Calculated properties

interstitial H near the interface of Si3N4 on the polar faces of GaN, 5.0 Å into the amorphous Si3N4 from interface 1, the Ga face, (0001), of GaN against Si3N4, bonded to 1 N at charge +1, bonded to 1 Si at charge -1 | HISS (remark: one site in one model; a metastable level in HSE06; the same calculation in HSE06 missed its lab check) | (0/-1) charge transition level above the VBM of GaN: 1.77 eV
Al(CH3)3* dissociation to Al(CH3)2* and CH3* on Al–Rh-terminated RhAl(110) with an adlayer of 15.8 Al atoms nm⁻², lateral cell area: 1.01 nm² | optB88-vdW//rev-vdW-DF2 (remark: this method puts whole depositions too far uphill; the surface itself rearranges) | ΔE_rxn (species adsorbed separately): -0.17 eV
reaction Ni(iPr-amd)2* → Ni(iPr-amd)* + iPr-amd* on Al/Ni-terminated NiAl(110) precovered with 1.8 CH3CH(CH2)CH3 per nm², 1.64 nm² cell, iPr-amd: N,N'-diisopropylacetamidinate | harmonic transition-state theory on r2SCAN+rVV10//rev-vdW-DF2 (remark: the same calculation in rev-vdW-DF2 missed its lab check on clean surfaces' barriers; the barrier may be far too high, as the path may not begin at the reactant's lowest pose; the surface itself rearranges; the layer rearranges into a higher form than its reference, and a lower one may exist; any barrier to entering the layer is left out; may be too fast, as any rise to the separated fragments isn't counted) | log10(sr) at 300 °C, with sr the reactive sticking coefficient without blocking by the layer: -8.8
Mo [Im-3m], ordered alloy with Li on 1 of 16 Mo sites, neutral Mo15Li cell of symmetry Pm-3m, in tension along [100], other stresses relaxed | r2SCAN | bond length d of the most stretched Mo–Mo pair at a tensile strain of 0%: 3.153 Å | bond length d of the most stretched Mo–Mo pair at a tensile strain of 1%: 3.188 Å | bond length d of the most stretched Mo–Mo pair at a tensile strain of 2.5%: 3.240 Å | bond length d of the most stretched Mo–Mo pair at a tensile strain of 5%: 3.329 Å | bond length d of the most stretched Mo–Mo pair at a tensile strain of 7.5%: 3.416 Å | bond length d of the most stretched Mo–Mo pair at a tensile strain of 10%: 3.502 Å
zinc-blende ZnS [F-43m, No. 216], point defect S_Zn, charge +2, Cs symmetry, further mode above the host's phonon bands: the 7th highest of 7 calculated, largest on an S with 4 Zn as neighbours | r2SCAN (remark: the structure may be metastable in r2SCAN; the ground state's spin is unsure; the defect has a further local mode, which wasn't calculated) | ν_harm: 361 cm-1
amorphous In-Ga-Zn-O (In:Ga:Zn = 3:2:1), O atom (bonded to 2 In, 1 Ga and 1 Zn; 2.15 Å from the defect) at an O vacancy (charge 0; the missing O was bonded to 1 In, 1 Ga and 1 Zn; nearest metals Zn at 2.1 Å, In at 2.3 Å, Ga at 2.5 Å, Ga at 2.6 Å and Zn at 3.2 Å) | r2SCAN (remark: such values missed their lab check; a learned potential made the glass) | ¹⁷O quadrupole coupling C_Q (eQV_zz/h): 1.91 MHz | electric field gradient asymmetry parameter: 0.86
bixbyite indium oxide, point defect Ag_In, charge +1, spin 1/2, on the In site with 6 O at a mean 2.18 Å, about Ci symmetry, nucleus: Ag with 6 O at 2.04 to 2.24 Å, part of the defect and with the most spin | PBEsol on HSE06 geometries | spin density integrated over the atom's Voronoi cell: 0.284 electrons
reaction Cu(acac)2(g) + H2(g) → Cu(s) + Hacac(g) + CH3CCH(g) + CH2CO(g) + H2O(g), Hacac: acetylacetone (enol), acac: acetylacetonate | ωB97M(2) with measured sublimation enthalpies (remark: the same calculation in ωB97M-V missed its lab check) | reaction enthalpy at 298 K: 2.01 eV